First-principles data

formula  symmetry  case  functional  isotropic ¹³C hyperfine coupling a [MHz]  axial ¹³C hyperfine coupling b (A∥ = a + 2b) [MHz]  net spin on the atom (in its Voronoi cell) [electrons]
4H-SiC  P63mc  Cl on C's site next to Sc on Si's site, 4H polytype, charge +1, spin 1/2, on the quasi-cubic site of C and the quasi-cubic site of Si, about Cs symmetry, nucleus: C with 4 Si at 1.87 to 1.89 Å, 4.37 Å from the atom with the most spin, mean of 2 alike  PBEsol on HSE06 geometries  38.0  1.03  0.015
C  Fd-3m  Be on C's site, charge +1, spin 3/2, about Td symmetry, nucleus: C with 4 C at 1.51 to 1.55 Å, 2.53 Å from the atom with the most spin, mean of 12 alike  DD-PBE0 on HSE06 geometries  -1.76  1.24  0.026